Computed values

We ran PBEsol+DMFT on Cr11Si5 (Pm-3m, no. 221) and found that its calculated band gap is 0.00 eV.